Mn2FeCoNi8 (Fmmm) | MS-PBEl (remark: not the ground state) | electronic DOS in a window of about ±0.4 eV centered on the Fermi energy: 0.789 states/eV per atom | DOS spin polarization near EF: -41.05 % | maximum local spin moment: 3.532 μ_B
SrAuAg (#2) | r2SCAN | electronic DOS in a window of about ±0.4 eV centered on the Fermi energy: 0.339 states/eV per atom